Formula	Symmetry	Case	Theory	Remark	Result
gas-phase reaction InCl2(OMe) → InCl2 + OMe	-	-	a collision-limit estimate on CCSD(T)//PBE0-D3(BJ)	not checked against measurements	log10 of the upper limit to the high-pressure-limit rate constant (s⁻¹) at 200 °C -13.5; log10 of the upper limit to the high-pressure-limit rate constant (s⁻¹) at 300 °C -7.9; log10 of the upper limit to the high-pressure-limit rate constant (s⁻¹) at 400 °C -4.0
Ti-decorated Σ9 (114)[1$\bar{1}$0] symmetric tilt grain boundary in bcc Mo	-	on Mo sites, solute coverage 2.37 atoms/nm²	LAK + Landauer transport	the same calculation in r2SCAN missed its lab check on pure metals' clean boundaries; may not be converged	RA_doped − RA_clean -0.029 fΩ m²; resistance–area product (RA) 0.930 fΩ m²; R̄ 52.4 %; Landauer conductance per unit area 0.5636 ×10¹⁵ S/m²
freestanding (001)-oriented film of TiO$_{2}$ in the α-PbO$_{2}$ structure (Pbcn, 4 cation layers thick)	-	Miller indices referred to a 4.5 × 5.5 × 4.9 Å cell, clean surface	r2SCAN+rVV10	this method missed its lab check	percent change in the distance between cation planes 1 and 2 with respect to the bulk (counting inward from each surface and averaging the two) -3.7 %; percent change in the distance between cation planes 2 and 3 with respect to the bulk (counting inward from each surface and averaging the two) 3.8 %
amorphous In-Ga-Zn oxide (In:Ga:Zn = 2:3:1)	-	O atom (bonded to 3 In at 2.05 to 2.13 Å), defect-free, quenched sample 2	r2SCAN with semicore states	such values missed their lab check; a learned potential made the glass	¹⁷O quadrupolar coupling constant C_Q -4.06 MHz
the aqueous cleavage of the Al-O bond of Al(OH)2(H2O)-OSi(OH)3 (a cluster model of a silicate of Al) by acid hydrolysis with H3O⁺	-	3 further explicit waters, etchant at 1 mol/L, hydrolysis	PBE0-D3(BJ)/SMD//B3LYP-D4	this method missed its lab check; the change with temperature is unreliable; the metal has fewer neighbors than in many solids, so may react far more easily than its film; the metal may hold too few waters; ωB97M-V's barriers on metals are below measured ones; forms with a further bridge, which can be much lower, were left out	lg(k/s⁻¹) per bond from Eyring theory at 80 °C and c(etchant) = 1 mol/L 7.7; lg(k/s⁻¹) per bond from Eyring theory at 160 °C and c(etchant) = 1 mol/L 7.2
amorphous InGaZnO4 (cooled at 270 K/ps)	-	O atom (neighbours Ga at 1.87 Å (which has 5 O), In at 2.05 Å (5 O), In at 2.14 Å (6 O); 1.94 Å from the defect) at an O vacancy (charge +2; the missing O was bonded to 3 In; nearest metals In at 2.3 Å, In at 2.5 Å, In at 2.7 Å, In at 3.2 Å and Ga at 3.5 Å)	LAK on r2SCAN geometries	such values missed their lab check; a learned potential made the glass	¹⁷O quadrupolar coupling constant C_Q -4.58 MHz; asymmetry parameter of the nuclear quadrupole interaction 0.69
gamma-InSe	R3m	Sn$_\text{Se}$, 3a site, CN = 3 (In), d$_{avg}$ = 2.65 Å	r2SCAN+rVV10 with HSE06 band edges	a further charge may be stable; a charge may not be stable	lower limit of the stable charge states -2 e
SiO$_{2}$ (amorphous, 4.1 surface OH per nm²)	-	Mo atom (in a molecule with no bond to the surface; bonded to 6 C) of intact adsorbed Mo(CO)6, adsorbate coverage of 0.69 per nm²	HSE06 ΔSCF on r2SCAN+rVV10 geometries	not checked against measurements; one small patch, and a learned potential made the glass; the surface is metastable, as it has a lower form; less sure for a transition metal in a compound	core-level Mo 3d5/2 binding-energy shift (relative to Mo bonded to 6 C in gaseous hexacarbonylmolybdenum) -0.51 eV
bare Ru(0001)	-	reaction HfCp(OMe)3 → C8H13HfO3* + H* (by C-H scission; HfCp(OMe)3 = (cyclopentadienyl)trimethoxohafnium) at a full inhibitor layer of (dimethylamino)trimethylsilane (bound by SiMe3(NMe2) → SiC5H14N* + ½ H2; 1.9 per nm²), less one molecule per cell,, 1.57 nm² cell	rev-vdW-DF2//r2SCAN+rVV10	not checked against measurements; an unconfirmed saddle	transition-state energy relative to the separated reactants -1.34 eV; E$_{TS}$ − E$_{IS}$, with the adsorbed state as initial state (IS) 0.50 eV; change in transition-state energy on inhibition, inhibited minus uninhibited, most favourable site on each surface 0.49 eV
Sr$_{2}$Pb$_{3}$	P4/mbm	r2SCAN-optimized geometry	HSE06 + Boltzmann transport with a constant relaxation time	the same calculation in r2SCAN missed its lab check on Hall coefficients for a constant mean free path	weak-field ordinary Hall coefficient at 295 K with the magnetic field along the a axis 0.285 ×10⁻¹⁰ m³/C; low-field ordinary Hall coefficient R$_{H}$ at 295 K for B ∥ c 10.8 ×10⁻¹⁰ m³/C; ordinary Hall effect (OHE) coefficient averaged over orientations at 295 K (weak field, negative for electrons) 3.80 ×10⁻¹⁰ m³/C
interstitial F in a stack of amorphous HfO2 and amorphous SiO2 between TiN(001) electrodes with 1.7 more O per nm²	-	1.8 Å from the electrode's outer plane at interface 1 (with the amorphous HfO2), 8.6×10¹³ per cm²	DFT-r2SCAN	one site in one model	change in the electrode's Bader electron count caused by the defect -0.56; length of the shortest bond formed by the F atom, with Ti 1.97 angstrom; Bader charge of the F atom -0.78 e
native cobalt oxide, modelled as wurtzite CoO(0001) with 5.7 bridging OH/nm²	-	reaction pyridine → C5H4N* + H* (by C-H scission), lateral cell area: 1.40 nm²	HSE06-D3(BJ)//r2SCAN+rVV10	r2SCAN+rVV10 missed its lab check on barriers; a lower path may exist; includes a rearrangement of the surface; other bonds change too	E$_{TS}$ − E$_{IS}$, with the adsorbed state as initial state (IS) 1.13 eV
alpha-Al2O3	R-3c	C on Al's site next to N on O's site, charge +1, spin 1/2, about C1 symmetry, nucleus: C with 2 O at 1.31 Å and 1 N at 1.33 Å, part of the defect, 1.33 Å from the atom with the most spin	r2SCAN on HSE06 geometries	this charge is never the stable one; in a test radical the isotropic part was over 25% off the all-electron value	A$_{iso}$(¹³C) -24.7 MHz; anisotropic ¹³C HFC A$_{aniso}$ (A∥ = A$_{iso}$ + 2A_aniso) 2.07 MHz
5-atom Ag cluster on clean Si(100), p(2×2) asymmetric-dimer reconstruction	-	unreacted on the surface	r2SCAN+rVV10	this method missed its lab check	energy of the heaped or upright form less the flat-lying form 1.14 eV
W	Im$\bar{3}$m	vacancy-mediated Co diffusion, replacing tungsten, with a tungsten-site vacancy as its partner	RPBE on r2SCAN geometries	not checked against measurements	barrier to long-range 3D migration 1.59 eV; energy of the highest solute–vacancy exchange transition state above the lowest-energy solute–vacancy pair 0.64 eV; solute–vacancy binding energy (positive = attractive) 0.18 eV
seventh transition state in the aqueous cleavage of the Si-N bond of Si(NH2)F2-NHSiH3 (a cluster model of silicon nitride) by water (helped by H3PO4)	-	3 further explicit waters, etchant at 1 mol/L, associative path; at this point: H transfer	B3LYP-D4/C-PCM	-	length of the Si–N bond to the leaving group 1.959 angstrom; absolute value of the imaginary frequency 615 1/cm
Pt (110)	Fm$\bar{3}$m	15.3 Å thick slab, stepped cleavage, 2.79 × 7.88 Å surface cell, Pt atom 1.12 Å below the topmost atom	DFT-r2SCAN	a lower, probably false magnetic state was set aside	QTAIM atomic charge 0.00 e; nearest-neighbor Pt-Pt distance 2.68 angstrom
initially bare Al(110), after adsorbing 1.1 I per nm²	-	reaction I(g) → I(surface), 0.90 nm² cell	RPBE//r2SCAN+rVV10	r2SCAN+rVV10 missed its lab check	mean energy of reaction for building up this coverage from zero -2.29 eV
a-HfO$_{2}$ with an OH site density of 6.7 sites/nm²	-	reaction Hthd → thd* + H* (by O-H scission; Hthd = 2,2,6,6-tetramethyl-3,5-heptanedione (enol)), lateral cell area: 2.39 nm²	optB88-vdW//r2SCAN+rVV10	not checked against measurements; one patch of a glass that a learned potential made; other bonds change too	ΔE$_{rxn}$ (separated reactants → adsorbed products) -1.82 eV
the gas-phase reaction AlH3(NMe3) → AlH3 + NMe3	-	-	ωB97M-V//PBE0-D3(BJ)	this method missed its lab check	ΔH$_{diss}$(298 K) of the bond 136.2 kJ/mol; ΔG$_{r}$ at 298 K and 1 bar 91 kJ/mol; ΔG$_{r}$ at 500 K and 1 bar 61 kJ/mol; ΔG$_{r}$ at 700 K and 1 bar 32 kJ/mol
Ir(C2H4)2Cp adsorbed on Al/Ir-terminated IrAl(110)	-	-	detailed balance with unit sticking on rev-vdW-DF2	this method missed its lab check on binding energies	log10 of the thermal desorption rate constant k$_{des}$ in s⁻¹ at 200 °C 11.1; log10 of the thermal desorption rate constant k$_{des}$ in s⁻¹ at 300 °C 12.1; log10 of the thermal desorption rate constant k$_{des}$ in s⁻¹ at 400 °C 12.8
inward hopping of N atoms at the NiSi(111) surface with Ni/Si termination	-	axes b < a < c, the most weakly bound atom of an adsorbed layer of 10.4 N atoms/nm² (8 per cell), with the others left on the surface, from its most stable site up to 2.15 Å deep to that 2.15 to 4.3 Å deep	rev-vdW-DF2 + harmonic transition-state theory	not checked against measurements; a whole plane shifted sideways, so it may depend on the slab's size; metastable, as a structure with a displaced host atom lies lower	common logarithm of the first-order rate constant (s⁻¹) at 200 °C -6.4; common logarithm of the first-order rate constant (s⁻¹) at 300 °C -3.0; common logarithm of the first-order rate constant (s⁻¹) at 400 °C -0.6
hydrogenated amorphous silicon carbonitride (SiCN:H) with 39% H (modelled as Si36N22C28H54)	-	reaction Si-H + H2O → Si-OH + H2 of one molecule with one Si-H bond, at one 1.5 Å bond picked for a low transition state, with the attacked Si bonded to 1 H, 1 N and 2 C, and the leaving H to 1 Si	transition-state theory on r2SCAN+rVV10	not checked against measurements; the glass is a bond-switching model; may be several orders of magnitude too high; no tunnelling or back reaction	log₁₀ k (k in s⁻¹, from the reactant complex, 25 °C) -14.6; log10 of the rate in s⁻¹, normalized per bond, at the equilibrium gas loading for 1 bar and 25 °C -14.6
gas-phase reaction [GaH2(OtBu)]2 → 2 GaH2(OtBu)	-	-	a collision-limit estimate on r2SCAN-D4//PBE0-D3(BJ)	not checked against measurements	log10 of the upper limit to the high-pressure-limit rate constant (s⁻¹) at 200 °C -1.4; log10 of the upper limit to the high-pressure-limit rate constant (s⁻¹) at 300 °C 2.4; log10 of the upper limit to the high-pressure-limit rate constant (s⁻¹) at 400 °C 5.1
P21/c monoclinic phase of Hf$_{0.5}$Zr$_{0.5}$O$_{2}$ with Al dopants on 12.5% of cation sites and W co-dopants on 6.25%	-	cell and ions relaxed to zero stress, single Hf$_{13}$Zr$_{13}$Al$_{4}$W$_{2}$O$_{64}$ SQS cell	DFT (LDA)	not checked against measurements	calculated E$_{g}$ (counting any defect levels) 2.46 eV
gaseous TeMe(NCO)	-	name: (isocyanato)(methyl)tellurium	ωB97X-D3(BJ)	-	zero-point vibrational energy 1.363 eV; minimum harmonic frequency ω$_{min}$ 24 1/cm; highest ν$_{harm}$ 3208 1/cm
aqueous-phase deprotonation reaction [YF(H$_{2}$O)$_{7}$]²⁺ → [YF(OH)(H$_{2}$O)$_{6}$]⁺ + H⁺	-	-	r2SCAN-D4/SMD//B3LYP-D4 with 12 explicit outer waters	the same calculation in ωB97M-V/SMD missed its lab check; the method's mean absolute error on like measurements is 2.6 log units	negative base-10 logarithm of the acid dissociation constant at 25 °C 4.7
pseudomorphic Fe on Zn(0001)	-	2 monolayers	r2SCAN+rVV10	-	E$_{vac}$ − E$_{F}$ 5.11 eV; minimum first-layer–substrate Zn distance 2.62 angstrom; average Bader charge of the first-layer atoms 0.06 e; absolute Hirshfeld spin moment per atom of the top layer 2.91 Bohr magnetons; d-band center of the topmost atomic layer (E$_{F}$ = 0) -1.14 eV
Ir(211) with adsorbed cyclo-C(CH$_{3}$)CH$_{2}$CH$_{2}$CH$_{2}$CH	-	-	RPBE//rev-vdW-DF2	the same calculation in rev-vdW-DF2 missed its lab check	adsorption energy, with more negative values meaning stronger binding -0.86 eV; E$_{f}$ (vs. CH$_{4}$(g), H$_{2}$(g)) 5.12 eV
N on O's site with added F near the interface of amorphous SiO2 on amorphous InGaZnO4 (model 2)	-	6.4 Å into the amorphous InGaZnO4 from interface 1	TASK	one site in one model; the glass itself may hold the carrier; includes a wider rearrangement of the stack; an unsure charge correction; its depth differs with its charge; the same calculation in HSE06 missed its lab check	(+3/-2) charge transition level above the a-InGaZnO$_{4}$ VBM 0.68 eV
first transition state in the aqueous cleavage of the Si-N bond of Si(NHSiH3)2(OH)-NHSiH3 (a cluster model of silicon nitride) by NH2OH (by its O)	-	3 further explicit waters, etchant at 1 mol/L, associative path; at this point: Si-O forms	B3LYP-D4/C-PCM	-	length of the Si–N bond to the leaving group 1.746 angstrom; absolute value of the imaginary frequency 106 1/cm; forming Si–O bond distance 2.417 angstrom; entering group–reaction centre–leaving group angle 82 deg
In-doped wurtzite AlN with In on 33.3% of cation sites	-	(0001) film, in-plane biaxial strain +2%, a single quasi-random Al$_{32}$In$_{16}$N$_{48}$ configuration	r2SCAN+rVV10	-	average Born dynamical charge of Al transverse to the c axis 2.59 e; average Born effective charge of Al along the c axis 2.71 e; average Born dynamical charge of In transverse to the c axis 2.72 e; average Born effective charge of In along the c axis 2.95 e; average Born dynamical charge of N transverse to the c axis -2.64 e; average Born effective charge of N along the c axis -2.79 e